Ge2 Sn3 (space group C2/m), Bi substitutional on Ge (Bi_Ge) (site 1 of 2), 1/12 substitution by RPBE (remark: doubtful: it includes the strain energy of another functional's geometry) => substitutional energy 0.1 eV
As1 P1 Ta2 (space group P-6m2) by PBEsol (remark: without LO-TO splitting) => maximum zone-center phonon frequency (no LO-TO splitting) 381 1/cm
Cl1 Cu1 P1 Sb1 (space group P3m1) by SevenNet-0+D3(BJ) (machine-learned potential) (remark: doubtful: it relaxed to a cell whose proportions differ from the given one's by over 8%) => volume per atom 20 Å³/atom
C3 Nb1 Ta2(001) slab (space group I4/mmm), 6.7 Å thick layer by PBE => mean nearest-neighbor separation 2.168 angstrom, film thickness measured between the outermost atomic centers 4.670 angstrom, minimum atomic pair distance r_min 2.089 angstrom
S5 Se1 W3 (space group Cm), Ta substitutional on W (Ta_W) (next to 5 S and 1 Se), 1/9 substitution by optB88-vdW => substitutional energy -0.9 eV
hexagonal RhB, S substitutional on B (S_B), 1/16 substitution by r²SCAN+rVV10 (remark: doubtful: it includes the strain energy of another functional's geometry) => substitutional energy 2.8 eV
Mo1 O8 Ta1 V1, 2D sheet by PBE => enthalpy of formation -2.2 eV/atom
Hf1 O8 Zr3 (space group Amm2), Ta substitutional on Zr (Ta_Zr) (site 1 of 2), 1/6 substitution by r²SCAN0 => theoretical largest E_g near the Fermi energy 4.004 eV, theoretical occupied-unoccupied gap 2.353 eV, total spin magnetic moment of the cell 0.999 Bohr magnetons, max. atomic spin moment m_s 0.743 Bohr magnetons
Pb4 Se5 Sn1(100) slab (space group I4/mmm), 8.5 Å thick layer by LDA => theoretical smallest valence-to-conduction band gap at the same k-point 0.752 eV
Cd2 Hg2 Se1 Te3(11-20) slab (space group P3m1), 9.1 Å thick layer by PBEsol => electron affinity χ 4.3 eV
CoCu2 (space group I4/mmm) by PBEsol (remark: without LO-TO splitting) => maximum zone-center phonon frequency (no LO-TO splitting) 255 1/cm
Al2 Ca1 Pb1 Si1(11-20) slab (space group P3m1), 4.3 Å thick layer by PET-OMat-S (machine-learned potential) => surface energy per unit area 0.6 J/m²
Al3BAs4 (space group R3m), neutral Al vacancy (site 3 of 3), 32-atom cell by rSCAN (remark: doubtful) => total spin magnetic moment of the cell 0.204 Bohr magnetons, max. atomic spin moment m_s 0.035 Bohr magnetons
Cs2 F5 Ga1 H1 Li1 (space group Cm) by PBE => volume per atom 18 Å³/atom
B1 Ga1 N2(11-20) slab (space group R3m), 5.8 Å thick layer by PBEsol => surface energy per unit area 0.5 J/m²
Br8 Ta1 Y1 (space group P2) by SevenNet-l3i5+D3(BJ) (machine-learned potential) => volume per atom 32 Å³/atom
NbS2, neutral Nb vacancy in a sheet, 36-atom cell by r2SCAN (remark: doubtful) => near-Fermi-level density of states (DOS, window half-width ≈ 0.4 eV) 0.592 states/eV per atom
Br3 Cl3 Ru2 (space group Amm2) by LDA (remark: doubtful) => near-Fermi-level density of states (DOS, window half-width ≈ 0.4 eV) 0.595 states/eV per atom
Ge2 S5 Sc2 (space group P-3m1), Cl substitutional on S (Cl_S) (next to 3 Ge and 3 Sc), 1/20 substitution by LDA (remark: doubtful: it includes the strain energy of another functional's geometry) => substitutional energy 0.7 eV
Ag2CuAl2 (space group Immm) by PBE => B_0 97 GPa
Au1 Pt1 (space group P4/mmm) by PBEsol => volume per atom 16 Å³/atom
Ba3Zr2O7 (space group I4/mmm), neutral Zr vacancy, 24-atom cell by r2SCAN => average outward breathing displacement of the defect's nearest neighbours 0.109 angstrom, maximum displacement of a host atom from its unrelaxed position 0.269 angstrom
O6 P2 Sn1 (space group R3) by r²SCAN+D3(BJ) (remark: doubtful) => theoretical largest E_g near the Fermi energy 2.127 eV
Si4 Ti3 Zr1 (space group Pm), vanadium substitutional on Ti (site 3 of 3), 8.33% V doping by PBE => length of lattice vector a 5.090 angstrom, cell parameter along the b axis 3.680 angstrom, lattice parameter c 6.655 angstrom, mean dopant-site bond length (CN = 7) 2.664 angstrom, relative change in mean atomic volume -0.667 %
Hg5SeTe4 (space group Cm) by MACE-MPA-0 (machine-learned potential) => B_0 37 GPa
Au1 Mn1 (space group Pm-3m), neutral Mn monovacancy (V_Mn), supercell size: 32 atoms, chemical potential limit: Mn-rich by MACE-MPA-0 (machine-learned potential) => E_form 0.5 eV
C1 Ge2 Si3 (space group Imm2) by LAK => near-Fermi-level density of states (DOS, window half-width ≈ 0.4 eV) 0.055 states/eV per atom
C54 TiSi₂, Sb substitutional on Si (Sb_Si), biaxial ε_∥ = +2.4% on (001), 25% Sb by PBE => near-Fermi-level density of states (DOS, window half-width ≈ 0.4 eV) 0.389 states/eV per atom
Al3In3Ga2P6As2 (space group P1) by GFN1-xTB (tight binding) => volume per atom 23 Å³/atom
Fe1 Ni3, (111) surface slab, t ≈ 8 Å, outermost Ni atoms replaced with Pd by revPBE => total magnetic moment per atom 1.1 Bohr magnetons per atom
C1 O4 Si1 (space group P1), B substitutional on C (B_C) (site 1 of 2), 1/4 substitution by PBE => total spin magnetic moment of the cell 1 Bohr magnetons, max. atomic spin moment m_s 0.270 Bohr magnetons
Mn1 S8 Ta4 (space group P6₃/mmc), neutral Mn-on-Ta antisite defect (Mn_Ta) (site 2 of 2), supercell of 26 atoms by PBE => average outward breathing displacement of the defect's nearest neighbours -0.109 angstrom, maximum displacement of a host atom from its unrelaxed position 0.109 angstrom